Computed values

rev-vdW-DF2 predicts that Mo(CH2CHCH2)Cp(CO)2 adsorbed on Mo(110) precovered with 9.1 NH per nm² (slab cell with a surface area of 1.75 nm²) (remark: this method missed its lab check on clean surfaces; it may split as it lands; the layer has a lower arrangement that the search missed) has an adsorption energy difference from the bare surface (positive if weaker) of 2.14 eV. optB88-vdW//rev-vdW-DF2 gives CH$_{3}$O* on Ru(0001) with C5H5 preadsorbed at 1.3 nm⁻² (slab cell with a surface area of 1.59 nm²) (remark: the same calculation in rev-vdW-DF2 missed its lab check on clean surfaces; the clean surface's cell may differ in width) an adsorption energy difference from the bare surface (positive if weaker) of 0.07 eV.